Computed values

* monoclinic BaBi$_{2}$B$_{4}$O$_{10}$ [#14], Be$_{\mathrm{B}}$, Wyckoff 4e, fractional coordinates (0.2, 0.13, 0.66), defect formation energy minimized over allowed chemical potentials: r2SCAN with HSE06 band edges (remark: further charges may be stable) energy of formation for net charge +1 with the electron chemical potential at the VBM 1.48 eV, energy of formation for net charge 0 with the electron chemical potential at the VBM 1.20 eV, energy of formation for net charge -1 with the electron chemical potential at the VBM 2.43 eV
* monoclinic Na$_{2}$CaP$_{2}$S$_{6}$·8H$_{2}$O [#15], F$_{\mathrm{O}}$, Wyckoff site 8f, x = 0.01, y = 0.04, z = 0.65, chemical potentials fixed by the decomposition phases: r2SCAN+rVV10 with HSE06 band edges energy of formation for net charge +1 with the electron chemical potential at the VBM -0.14 eV, energy of formation for net charge 0 with the electron chemical potential at the VBM 2.47 eV, energy of formation for net charge -1 with the electron chemical potential at the VBM 4.10 eV